DFT results

| crystal | space group | system | functional | remark | PAW-sphere p spin population of the atom [electrons] |
|---|---|---|---|---|---|
| alpha-Al$_2$O$_3$ | R$\bar{3}$c | Ga–Ga defect pair (Ga$_\text{Al}$–Ga$_\text{Al}$), charge -1, spin 1/2, about C1 symmetry, nucleus: O with 3 Al at 1.81 to 1.92 Å and 1 Ga at 1.98 Å, 1.98 Å from the atom with the most spin | HSE06 | this charge is never the stable one | 0.069 |
| hexagonal BN | - | Al–B defect pair (Al$_\text{B}$–B$_\text{N}$), at the measured lattice, charge -1, spin 1/2, about Cs symmetry, nucleus: N with 2 B at 1.41 Å and 1 Al at 1.77 Å, 3.13 Å from the atom with the most spin, mean of 2 alike | HSE06 | - | 0.010 |
| HfSiO$_4$ | I4$_1$/amd | Si–H defect pair (Si$_\text{Hf}$–H$_\text{i}$), charge 0, spin 1/2, about C1 symmetry, nucleus: O with 2 Si at 1.66 to 1.68 Å and 1 Hf at 2.31 Å, 1.68 Å from the atom with the most spin | HSE06 | this charge is never the stable one | 0.031 |
| baddeleyite-type HfO$_2$ | - | Si–Y defect pair (Si$_\text{Hf}$–Y$_\text{Hf}$), charge 0, spin 1/2, about C1 symmetry, nucleus: O with 3 Hf at 2.12 to 2.16 Å and 1 O at 2.13 Å, with the most spin | HSE06 | a lower, rearranged state exists | 0.430 |
| alpha-quartz SiO2 | P3221 | Cd on Si's site, charge +1, spin 3/2, about C1 symmetry, nucleus: O with 1 Si at 1.59 Å and 1 Cd at 2.02 Å, 2.58 Å from the atom with the most spin | HSE06 | a lower, rearranged state exists | 0.065 |
| cubic Y2O3 | Ia-3 | interstitial H next to interstitial H, charge +1, spin 1/2, about C1 symmetry, nucleus: O with 4 Y at 2.24 to 2.32 Å and 1 H at 2.54 Å, 2.54 Å from the atom with the most spin | HSE06 | this charge is never the stable one | 0.046 |
| monoclinic Ga$_2$O$_3$ | - | Ti–O defect pair (Ti$_\text{Ga}$–O$_\text{i}$), charge 0, spin 1/2, on the Ga site with 6 O at a mean 2.00 Å, about C1 symmetry, nucleus: O with 3 Ga at 1.81 to 1.96 Å, 4.35 Å from the atom with the most spin | HSE06 | this charge is never the stable one | 0.023 |
| m-ZrO$_2$ | - | N–Y defect pair (N$_\text{O}$–Y$_\text{Zr}$), charge -1, spin 1/2, on the O site with 4 Zr at a mean 2.21 Å, about C1 symmetry, nucleus: O with 3 Zr at 2.05 to 2.17 Å, 2.85 Å from the atom with the most spin | HSE06 | this charge is never the stable one | 0.023 |
| Si$_2$N$_2$O | Cmc2$_1$ | C–P defect pair (C$_\text{N}$–P$_\text{Si}$), charge -1, spin 1/2, about C1 symmetry, nucleus: O with 1 Si at 1.63 Å and 1 P at 1.74 Å, 1.74 Å from the atom with the most spin | HSE06 | this charge is never the stable one | 0.115 |
| wurtzite AlN | P63mc | Mn on Al's site, charge -1, spin 5/2, about C3v symmetry, nucleus: N with 3 Al at 1.84 to 1.85 Å and 1 Mn at 2.06 Å, 2.06 Å from the atom with the most spin, mean of 3 alike | HSE06 | - | 0.022 |
| cassiterite (SnO$_2$) | - | substitutional Ag on the Sn site (Ag$_\text{Sn}$), charge -1, spin 1, about D2h symmetry, nucleus: O with 2 Sn at 2.02 Å and 1 Ag at 2.14 Å, 2.14 Å from the atom with the most spin, mean of 4 alike | HSE06 | - | 0.152 |
| HfZrO4 | Pc | Al on Hf's site next to N on O's site, polar orthorhombic phase, Hf and Zr in alternate (001) planes, charge +3, spin 1/2, on the O site with 2 Hf and 1 Zr at a mean 2.11 Å, about C1 symmetry, nucleus: O with 1 N at 1.32 Å, 1 Hf at 2.16 Å and 1 Zr at 2.54 Å, 1.32 Å from the atom with the most spin | HSE06 | - | 0.179 |